Simulation summary

Within r²SCAN+D3(BJ), BaGaTaO₅ (C2/c) (remark: doubtful: it includes the strain energy of another functional's geometry) is found to have a formation energy of -2.94 eV per atom.